{"formula": "weberite Na2CuGaF7", "xc": "r²SCAN", "volume [Å³/atom]": 12.2}